DFT results

With DFT (PBE), we obtain for the (001) rock salt tantalum carbide surface (space group Fm-3m) (4.5 Å thick) a mean distance to the nearest neighbour of 2.160 Å, a distance between the film's outermost nuclei of 2.284 Å and a shortest distance between two atoms of 2.160 Å. Calculations on a 2D form of S3SeSn2 (space group Cm) (layer count 3) with r2SCAN+D3(BJ) yield a mean distance to the nearest neighbour of 2.592 Å, a height between the outermost atoms of 15.18 Å and a mean spacing of the layers of 6.053 Å.